First-principles data

compound, case, functional, remark, "dopant or impurity segregation energy, bulk Mo substitutional site as zero (negative if trapped) [eV]"
W at the Σ3 (112)[1-10] symmetric tilt grain boundary in bcc Mo, "substituting for Mo 1.4 Å from the boundary plane, one solute atom per 0.73 nm²", r2SCAN, this method missed its lab check, 0.06